{"formula": "4H polytype of SiC (P6₃mc) with antimony substituted for 6.25% of its silicon atoms (3.0×10²¹ dopants per cm³)", "case": "r2SCAN cell dimensions of the dopant-free crystal, periodic neutral dopants, k site 4-fold coordinated by C, local point group 3m, spin-orbit effects excluded", "xc": "HSE06 on r2SCAN geometries", "remark": "this method missed its lab check; another form is close in energy, and other methods may prefer it", "optical effective mass of the conduction electrons [m_0]": 0.495, "unscreened plasma frequency [eV]": 2.90}
{"formula": "CaSi2", "sg": "R-3m", "case": "O interstitial defect", "xc": "GGA-PBEsol", "remark": "not checked against measurements", "relative formation energy of O (most stable site = 0) under extreme Ca-rich conditions, at which a native defect forms at no energy cost [eV]": 0.00, "relative formation energy of O (most stable site = 0) under extreme Si-rich conditions, at which a native defect forms at no energy cost [eV]": 0.00, "defect formation energy relative to the lowest-energy O site, with chemical potentials halfway between their extremes [eV]": 0.00}
{"formula": "amorphous HfO2 surface with OH at an areal density of 6.7 nm⁻²", "case": "O atom (bonded to C, and to 2 Hf of the surface) of intact adsorbed MeCHO, adsorbed at an areal density of 0.84/nm²", "xc": "r2SCAN+rVV10", "remark": "one small patch, and a learned potential made the glass; a bond of the surface opens", "bond length d(O-C) [Å]": 1.39, "closest O–Hf contact distance to the surface [Å]": 2.14, "O-Hf bond length to surface (max) [Å]": 2.27, "vertical position with respect to the top non-H surface atom prior to adsorption [Å]": -1.9}
{"formula": "gaseous SnCl3(OMe)", "case": "name: trichloro(methoxo)tin", "xc": "ωB97M-V//ωB97X-D3(BJ)", "contribution of oxygen 2p atomic orbitals to the molecular orbital that loses an electron on vertical ionization [%]": 75, "contribution of hydrogen 1s atomic orbitals to the molecular orbital that loses an electron on vertical ionization [%]": 13, "contribution of carbon 2p atomic orbitals to the molecular orbital that loses an electron on vertical ionization [%]": 6, "contribution of chlorine 3p atomic orbitals to the molecular orbital that loses an electron on vertical ionization [%]": 4, "RMS radius of the orbital vacated by vertical ionization [Å]": 1.4}
{"formula": "fluorinated bixbyite-type Y2O3(111) with 3.1 F atoms/nm² in bridge sites", "case": "surface F atom (bonded to 2 Y; level with the surface's top heavy atom; one of 2 alike)", "xc": "r2SCAN ΔSCF on r2SCAN+rVV10 geometries", "remark": "its lab check passed, but had no case like this", "F 1s core ionization energy (vacuum-level reference, calibrated using one measured peak) [eV]": 689.05}
{"formula": "loss of one O atom from adsorbed MoO2I2 to the Mo(110) surface, leaving MoOI2* and O*, at a boron precoverage of 23.2 atoms per nm²", "case": "lateral cell area: 1.12 nm²", "xc": "r2SCAN+rVV10//rev-vdW-DF2", "remark": "the same calculation in rev-vdW-DF2 missed its lab check on clean surfaces' barriers; the path may rise further; only an estimate, as no saddle converged", "Ea from the adsorbed reactant [eV]": 0.23, "energy of the activated complex relative to the reactant in the gas phase [eV]": -1.51}
{"formula": "Rh", "sg": "Fm-3m", "case": "migration of a substitutional Pt impurity atom into a neighboring V_Rh, migration path of 2.69 Å, initial-to-final site vector (0, 0.5, 0.5) in crystal coordinates", "xc": "RPBE + a wind-force scattering model", "remark": "the same calculation in r2SCAN missed its lab check; the calculated sign isn't robust; its sign is often wrong in transition metals", "K (= Z*w·ρ, j ∥ jump direction, negative along the electron flow) [uOhm cm]": -17}
{"formula": "MgIn3", "sg": "Pm-3m", "case": "r2SCAN structure", "xc": "r2SCAN + Boltzmann transport with a constant relaxation time", "remark": "this method missed its lab check on Hall coefficients for a constant mean free path; the mean Hall coefficient's sign depends on the scattering that is assumed", "ordinary Hall coefficient R0 in the weak-field limit at 295 K (negative for electron-like carriers) [×10⁻¹⁰ m³/C]": -0.204}
{"formula": "H2S on clean Cu(110)", "case": "coverage 0.93 × 10¹⁴ cm⁻², molecular state", "xc": "r2SCAN+rVV10", "remark": "this method missed its lab check", "electronic adsorption energy ΔE_ads, exothermic negative [eV]": -0.77}
{"formula": "α-quartz SiO2", "case": "Si-site Au, total magnetic moment 2 μB for q = +1 and 1 μB for q = 0", "xc": "HSE", "remark": "such values missed their lab check", "PL FWHM (0 K, electron capture, initial charge +1) [eV]": 0.51}
{"formula": "an extra Al atom in organosilicate glass (SiCOH) with CH2 as a quarter of its bridges", "case": "charge 0, mean over cells", "xc": "r2SCAN+rVV10 on r2SCAN geometries", "remark": "not checked against measurements; the glass is a bond-switching model", "ΔE‡ for 10 Å migration from the lowest-energy site [eV]": 2.34}
{"formula": "reduced-density amorphous InGaZnO4 (ρ = 4.75 g cm⁻³)", "case": "O atom (bonded to 1 In and 2 Ga; 3.32 Å from the defect) at an O vacancy (charge 0; the missing O was bonded to 3 In and 1 Ga; nearest metals In at 2.0 Å, Ga at 2.0 Å, In at 2.2 Å, In at 2.5 Å and Zn at 3.5 Å)", "xc": "HSE06 on r2SCAN geometries", "remark": "such values missed their lab check; a learned potential made the glass", "electric quadrupole coupling constant C_Q of the O-17 nucleus [MHz]": 4.44}
{"formula": "a free-standing (100) film of 8 cation layers cut from tetragonal (P42/nmc) ZrO2", "case": "indexed on a 3.6 × 3.6 × 5.2 Å cell, with 2 × (O replaced by 2 F) on each face per 37 Å² cell", "xc": "r2SCAN on r2SCAN+rVV10 geometries", "remark": "not checked against measurements", "surface energy (mean of both faces, relative to the crystal and free HF and H2O at 0 K) [J/m^2]": -0.50, "E − E_ref (ref.: bulk monoclinic P21/c with isolated HF and H2O at 0 K) [meV per cation]": -66.9, "E_rel of the parent crystal (reference: bulk monoclinic P21/c) [meV per cation]": 79.8, "magnitude of the vacuum potential step across the slab [eV]": 0.00}
{"formula": "H-covered Si0.5Ge0.5(001) 2×1 surface, epitaxially strained by −2.0% to match Si", "case": "reaction Si3H8(g) + H* → SiH3* + Si2H6(g) (exchange with a surface group; the molecule's Si atom gives one of its own H atoms to the leaving group, and takes the surface's) at a surface Si atom, lateral cell area of 2.36 nm²", "xc": "rev-vdW-DF2//r2SCAN+rVV10", "remark": "not checked against measurements; a higher saddle may lie on the way; one random arrangement of the alloy", "surface reaction barrier from the adsorbed reactant, E_act [eV]": 1.83, "ETS − E(separated reactants) [eV]": 1.39, "ΔE‡_rev (adsorbed products) [eV]": 1.85, "energetic span δE, max(Ej − Ei) with state j after state i, desorption included [eV]": 1.83}
{"formula": "an O vacancy in amorphous In-Ga-Zn oxide (In:Ga:Zn = 3:1:2)", "case": "mean over sites", "xc": "DD-PBE0", "remark": "a learned potential made the glass; not checked against measurements", "lowest vacancy hopping barrier for a single hop in the +2 charge state [eV]": 0.62}
{"formula": "ZrF4 (β polymorph), (100) surface", "case": "ligand transfer F* + AlCl(CH3)2 → CH3* + AlFCl(CH3), which hands CH3 to a top Zr atom (originally bonded to 6 F; already with 2 CH3 in place of as many F), A = 1.54 nm² per surface cell", "xc": "RPBE//r2SCAN+rVV10", "remark": "not checked against measurements", "energy of adsorption before the reaction step (negative if bound) [eV]": -0.07, "final-state energy before desorption, relative to the separated reactants [eV]": 1.62, "E_rxn for the most stable form of the surface found, isolated reactants to isolated products [eV]": 1.31}
{"formula": "Ca-Ta co-doped wurtzite GaN with 4.17% Ca and 2.08% Ta on the cation sites", "case": "0 GPa, Ga45Ca2TaN48 quasirandom supercell, single configuration", "xc": "r2SCAN+rVV10", "remark": "not checked against measurements", "clamped static relative permittivity perpendicular to the c axis": 9.93, "κ33 (static, fixed strain)": 11.09}
{"formula": "diamond cubic Si", "case": "Se on a lattice site neighboring a Cl interstitial defect, q = +1", "xc": "r²SCAN", "remark": "such values missed their lab check; one k-point can split like atoms by about 0.3 eV; the frozen core may make Si's shifts 10 to 20% too large", "initial-state Si 2p core-level binding energy shift relative to the pristine crystal for an atom 4.0 Å from the defect center [eV]": 0.27, "Si 2p binding-energy shift from the defect-free crystal in the initial-state approximation (average of 3 atoms 4.2 Å from the defect center) [eV]": 0.17, "initial-state Si 2p core-level binding energy shift relative to the pristine crystal for an atom 4.4 Å from the defect center [eV]": 0.27, "Si 2p binding-energy shift from the defect-free crystal in the initial-state approximation (average of 2 atoms 4.5 Å from the defect center) [eV]": 0.27}
{"formula": "LaRu2As2", "sg": "I4/mmm", "case": "r2SCAN-optimized geometry", "xc": "HSE", "areal ballistic conductance for transport normal to the (001) plane [×10¹⁵ S/m²]": 0.638, "areal ballistic conductance for transport normal to the (100) plane [×10¹⁵ S/m²]": 0.384, "areal ballistic conductance for transport normal to the (110) plane [×10¹⁵ S/m²]": 0.372, "areal ballistic conductance for transport normal to the (101) plane [×10¹⁵ S/m²]": 0.437, "areal ballistic conductance for transport normal to the (111) plane [×10¹⁵ S/m²]": 0.408}
{"formula": "glassy Ga2O3", "case": "O atom (bonded to 3 Ga at 1.80 to 2.01 Å), melt-quench model no. 3, without defects", "xc": "LAK on r2SCAN geometries", "remark": "such values missed their lab check; a learned potential made the glass", "electric quadrupole coupling constant C_Q of the O-17 nucleus [MHz]": 5.36}
{"formula": "(0001) surface of ruthenium with every fcc hollow occupied by one hydrogen atom", "case": "C atom (bonded to 2 C, and to 2 Ru of the surface) of intact adsorbed 3-hexyne, adsorbed at an areal density of 0.99/nm²", "xc": "RPBE ΔSCF on r2SCAN+rVV10 geometries", "remark": "its lab check passed, but had no case like this; at best metastable, as a reacted form is lower; a bond of the surface opens", "EB(C 1s) (EF = 0, calibrated to one experimental line) [eV]": 283.78}
{"formula": "F ingress at the Si-terminated (111) face of TiSi2 (C54)", "case": "axes a < b < c, 1.5 F atoms/nm², from its most stable site on the surface to that up to 2.15 Å deep", "xc": "r2SCAN+rVV10 + harmonic transition-state theory on rescaled rev-vdW-DF2 geometries and vibrations", "remark": "not checked against measurements; the clean surface is partly reconstructed", "rate constant at 200 °C expressed as log₁₀(k/s⁻¹)": -21.7, "rate constant at 300 °C expressed as log₁₀(k/s⁻¹)": -15.8, "rate constant at 400 °C expressed as log₁₀(k/s⁻¹)": -11.7}
{"formula": "amorphous Si40C44H60 (SiC:H, [H] = 42 at.%)", "case": "reaction Si-Si + H2O → Si-OH + H-Si of one molecule with one Si-Si bond, at a single typical bond 2.31 Å long, where the attacked atom has 1 Si–H, 2 Si–C and 1 Si–Si bonds and the leaving atom has 2 Si–C and 2 Si–Si, its back-bonds at 103°, 113° and 114° to the reacting bond", "xc": "rev-vdW-DF2 on r2SCAN+rVV10 geometries", "remark": "the same calculation in r2SCAN+rVV10 missed its lab check on reaction energies; the glass is a bond-switching model", "reaction energy relative to the gas-phase molecule and the pristine glass (negative = exothermic) [eV]": 0.48}
{"formula": "pre-reactive complex for the protonolysis reaction ZrCl4 + CH3OH → Zr(CH3O)Cl3 + HCl in the gas phase", "case": "singlet state", "xc": "ωB97X-D3(BJ)", "H-Cl bond distance (bond that forms during the reaction) [Å]": 2.66, "Mayer bond order of the new H–Cl bond made by the reaction": 0.00}
{"formula": "W substituted at the Hf position in non-crystalline Hf41Si11N48", "case": "site-averaged", "xc": "r²SCAN", "remark": "not checked against measurements; a learned potential made the glass; sites were chosen for an easy hop of the host's atom", "Eb(solute–V_Hf), neighbouring pair, positive for attraction [eV]": -0.38}
{"formula": "dipolar dissociation (DD) channel e⁻ + GaH2I → I⁻ + [GaH2]⁺ + e⁻ (gas phase)", "xc": "ωB97M-V//ωB97X-D3(BJ)", "remark": "not checked against measurements", "0 K thermochemical limit for the reaction [eV]": 7.23}
{"formula": "Pt adatom on free-standing phosphorene", "xc": "r2SCAN+rVV10", "remark": "the carrier is lower when delocalised; such values missed their lab check", "ε(−1/0) − Ev [eV]": 1.54, "Ec − ε(−1/0) [eV]": -0.51, "Fermi-level position of the 0/-1 charge-state transition, with the vacuum level as zero [eV]": -3.66}
{"formula": "ZnO:La (P63mc, [La] = 2.6×10²¹ cm⁻³, 6.25% of Zn sites)", "case": "periodic dopants in charge state q = 0, undoped lattice parameters from r2SCAN, w/o SOC", "xc": "TASK on r2SCAN geometries", "remark": "the same calculation in HSE06 missed its lab check", "computed shift in band-gap energy when the undoped host is given as many electrons, balanced by a uniform positive background charge [eV]": -0.145, "blue shift of the absorption edge of the undoped host at the same electron concentration in jellium [eV]": 1.833, "optical effective mass of the undoped host with the same number of electrons added in a jellium background [m_0]": 0.556, "unscreened plasma energy ħω_p of the undoped host at the same electron density in jellium [eV]": 2.56}
{"formula": "Ta", "sg": "Im-3m", "case": "stretched along [111] with all other stress components relaxed to a constant 8 GPa hydrostatic pressure, stress and strain in excess of their hydrostatic values", "xc": "r²SCAN", "spacing of the Ta-Ta neighbours stretched most by the load at 0% strain in tension [Å]": 2.825, "spacing of the Ta-Ta neighbours stretched most by the load at 1% strain in tension [Å]": 2.853, "spacing of the Ta-Ta neighbours stretched most by the load at 2.5% strain in tension [Å]": 2.896, "spacing of the Ta-Ta neighbours stretched most by the load at 5% strain in tension [Å]": 2.966, "spacing of the Ta-Ta neighbours stretched most by the load at 7.5% strain in tension [Å]": 3.037, "spacing of the Ta-Ta neighbours stretched most by the load at 8.8% strain in tension [Å]": 3.072}
{"formula": "V_Rh on the Al/Rh-terminated (211) surface of CsCl-type RhAl", "case": "unreconstructed", "xc": "r2SCAN + transition-state theory with r2SCAN vibrations", "remark": "this method missed its lab check on pure metals' adatoms; uses lower magnetic states in which it wasn't relaxed; this ideal face wouldn't be stable in equilibrium", "lg D_defect (D in cm²/s, 300 °C, along [01-1])": -23.3}
{"formula": "a-In–Ga–Zn–O with cation ratio In:Ga:Zn = 2:1:2", "case": "In atom (bonded to 4 O; to 5 O without the defect; 2.55 Å from the defect) at an O vacancy holding two H (charge 0; as two H on metals; the missing O was bonded to 3 In and 1 Ga; nearest metals Ga at 1.9 Å, In at 2.3 Å, In at 2.6 Å, In at 2.6 Å and Ga at 3.3 Å)", "xc": "r²SCAN", "remark": "not checked against measurements; a learned potential made the glass; with the core hole its sign may differ", "In 1s binding energy shift without final-state effects, relative to the In average in the defect-free film [eV]": 0.39, "initial-state In 1s core-level shift (CLS) from the same atom's binding energy in the pristine structure [eV]": 0.31}
{"formula": "a-Al2O3 slab with 7.2 surface OH per nm²", "case": "inhibitor layer of octylphosphonic acid (bound by OctPO3H2 → OctPO3H2*), slab cell with a surface area of 1.11 nm²", "xc": "HSE06-D3(BJ)//r2SCAN+rVV10", "remark": "r2SCAN+rVV10 missed its lab check on layers' densities and losses; one patch of a glass that a learned potential made; some protons have moved; the slab has a lower form", "saturation coverage, until sites run out or further molecules gain over 0.8 eV less than the first [molecules per nm²]": 3.6}